First-principles data

Crystal  Space group  System  Method  Result
monoclinic ordered In<sub>0.5</sub>Ga<sub>0.375</sub>Al<sub>0.125</sub>N  Pm, no. 6  -  PET-OMat-S+D3(BJ) (machine-learned potential)  volume 13.4 Å^3/atom
orthorhombic AlB<sub>2</sub>P<sub>2</sub>As  Imm2, no. 44  under uniaxial strain of -3% in the [010] direction  vdW-DF-cx  calculated band-gap energy 0.25 eV
HgCd2O3  Cm  -  SevenNet-l3i5 (machine-learned potential)  volume 17.5 Å^3/atom
tetragonal ordered AlP<sub>0.6</sub>As<sub>0.4</sub>  I-4m2, no. 119  -  PET-MAD-S 1.6 (machine-learned potential)  E<sub>f</sub> -0.68 eV per atom